Calculated properties

We ran DFT-r2SCAN on Ni-site W at the [1-10] symmetric tilt Σ3 (112) grain boundary in CsCl-type NiAl (substituting for Ni 1.3 Å from the boundary plane, one solute atom per 0.80 nm²) (remark: not checked against measurements) and found that its segregation energy relative to a substitutional site in bulk NiAl (negative = favorable segregation) is -0.19 eV.